Calculated properties

F substituting for one Ni atom 1.7 Å beneath the (100) surface of ferromagnetic Ni / rev-vdW-DF2 (remark: metastable, as the impurity lies over 1 eV lower away from the site) / height h of F above the top atoms of the bare surface -2.22 Å / off-centre displacement of the fluorine atom 0.53 Å / F–Ni nearest-neighbour distance 2.17 Å / Bader charge on F -0.70 e / slab magnetic moment change 0.1 μB / maximum atomic displacement d_max in the host 0.05 Å